trigonal BaSn2Bi2 (space group P-3m1)
functional: PET-OMat-S (machine-learned potential)
minimum optical phonon frequency ω_min at the Γ point (imaginary modes negative): 28.32 cm-1